{"formula": "Co3Ni2Ag", "sg": "P-6m2", "xc": "BEEF-vdW", "total magnetic moment per atom [μB per atom]": 1.04}
{"formula": "ZrVMoGe2", "sg": "Pmc21", "xc": "r²SCAN", "bulk modulus K [GPa]": 171}
{"formula": "La3Ni2N3P2", "sg": "I4/mmm", "case": "V_N× (next to 6 La), simulation box of 50 atoms", "xc": "PBEsol", "N(E) within ~0.4 eV of E_F [states/eV per atom]": 0.296, "spin polarization near the Fermi level [%]": 0.18, "net spin magnetization integrated over the cell [Bohr magnetons]": 1.012, "max. atomic spin moment m_s [Bohr magnetons]": 0.037}
{"formula": "rock-salt ZnO", "case": "Rh_Zn, on 1 of 16 sublattice sites", "xc": "HSE06", "remark": "doubtful", "theoretical maximum bandgap in the neighbourhood of the Fermi energy [eV]": 2.070, "experimental value": "undoped ZnO (phase not stated): band gap 3.2 eV (near room temperature)"}
{"formula": "Ti4Ru2NiAl9", "sg": "P4mm", "case": "V_Ru× (site 1 of 2), 32-atom cell, chemical potentials of the pure elements", "xc": "optB88-vdW", "remark": "doubtful: it includes the strain energy of another functional's geometry", "formation energy [eV]": 1.51}
{"formula": "Na3WO3F3", "sg": "R3", "xc": "PET-MAD-S 1.6 (machine-learned potential)", "cell volume per atom [Å3/atom]": 13.2}
{"formula": "CaRuP", "sg": "P4/nmm", "xc": "PET-OMAD-S (machine-learned potential)", "cell volume per atom [Å3/atom]": 18.1}
{"formula": "ScNiAl4", "sg": "P21/m", "case": "(110)-oriented surface, 3.8-Å-thick slab", "xc": "BEEF-vdW", "work function φ [eV]": 4.36}
{"formula": "Y2ZrPd9", "sg": "P4/mmm", "xc": "r²SCAN", "lattice parameter a [Å]": 4.061, "length of lattice vector c [Å]": 12.19}
{"formula": "PH4Br", "sg": "P4/nmm", "case": "sheet, 2 layers", "xc": "HISS", "theoretical electronic band gap [eV]": 5.13}
{"formula": "ordered Cd0.5Hg0.5Se", "sg": "Cm", "case": "(010)-oriented surface, 4.3-Å-thick slab", "xc": "r²SCAN", "surface energy [J/m^2]": 0.23}
{"formula": "MnFeCo20Ni2", "sg": "Amm2", "xc": "HSEsol", "remark": "doubtful: it includes the strain energy of another functional's geometry", "alloy formation enthalpy from the Pmm2 parent compounds FeCo10Ni and MnCo10Ni [meV per atom]": -1.772}
{"formula": "chalcopyrite AgInS2", "case": "Si_In, on 1 of 8 sublattice sites", "xc": "r²SCAN", "theoretical maximum bandgap in the neighbourhood of the Fermi energy [eV]": 0.958, "theoretical energy gap between occupied and unoccupied states [eV]": 0.000, "experimental value": "undoped AgInS2 (chalcopyrite, I-42d): band gap 1.88 eV (300 K, direct)"}
{"formula": "In3Ga4Ge2", "sg": "P-62m", "case": "(10-10)-oriented surface, 18.8-Å-thick slab", "xc": "optB88-vdW", "N(E) within ~0.2 eV of E_F [states/eV per atom]": 0.409}
{"formula": "ZrTiPd2Si4", "sg": "Pm", "case": "Ge_Si (site 4 of 4), 25% Ge substitution", "xc": "LDA", "N(E) within ~0.4 eV of E_F [states/eV per atom]": 0.463}
{"formula": "Ti3V3Pt2", "sg": "R32", "xc": "r²SCAN", "formation energy [eV atom⁻¹]": -0.62}
{"formula": "YMn7O12", "sg": "Im-3", "xc": "PBEsol", "remark": "not the ground state", "lattice parameter a [Å]": 7.319}
{"formula": "La2Mn2CGe2", "sg": "C2/m", "case": "(010) surface, 4.1 Å film", "xc": "PBEsol", "work function φ [eV]": 3.30}
{"formula": "In2Ga3P4Sb", "sg": "P1", "case": "neutral In vacancy (site 1 of 2), 30-atom cell", "xc": "BEEF-vdW", "remark": "doubtful", "net spin magnetization integrated over the cell [Bohr magnetons]": 1.001}
{"formula": "Ir5Pt", "sg": "P4/mmm", "case": "(101) surface, 10.6 Å film", "xc": "HSE06", "theoretical electronic band gap [eV]": 0.00}
{"formula": "LaPdIn4", "sg": "Cmcm", "case": "(110) surface, 4.4 Å film", "xc": "PET-OMat-S (machine-learned potential)", "surface energy [J/m^2]": 0.74}
{"formula": "Ba4InO", "case": "(001) slab, ~9 Å thick, indexed on the ordered crystal's axes", "xc": "LDA", "work function φ [eV]": 2.24}
{"formula": "Co3Cu4", "sg": "R3", "xc": "MACE-MPA-0 (machine-learned potential)", "bulk modulus K [GPa]": 151}
{"formula": "LiAg3Ru2O6", "sg": "C2/m", "xc": "HSE12", "max. atomic spin moment m_s [Bohr magnetons]": 1.396}